Computed values

crystal & space group & functional & result \\
\hline
orthorhombic IrPtCuS4 & Imma & HSE06 & calculated bandgap 0.9 eV \\
rhombohedral Ni2SrTeO6 & R3 & r2SCAN+U & electric field gradient Vzz at Sr 8.64 ×10²¹ V/m²; strontium electric field gradient (EFG) asymmetry parameter 0.00; absolute value of the nuclear quadrupole coupling constant of strontium 63.7 MHz; highest Sr NQR frequency 10.6 MHz; electric field gradient Vzz at Te 0.39 ×10²¹ V/m²; tellurium electric field gradient (EFG) asymmetry parameter 0.00 \\
monoclinic Ir8La4P7 & P21/m & r2SCAN & formation energy per atom -1.2 eV per atom \\
orthorhombic GaAu2Ag2Mg & Pmc21 & r2SCAN & minimum gold–gallium bond distance d_min 2.51 Å; minimum silver–gold bond distance d_min 2.76 Å; minimum magnesium–gold bond distance d_min 2.80 Å; minimum silver–gallium bond distance d_min 2.87 Å \\